{"formula": "La4CoBiSb", "sg": "Amm2", "xc": "AM05", "formation energy per atom [eV per atom]": -0.7}